First-principles data

r2SCAN+rVV10 run on tetragonal CaNi₄Sn₆(001) surface (#121), d_slab = 4.7 Å finished: surface energy γ = 1.02 J m-2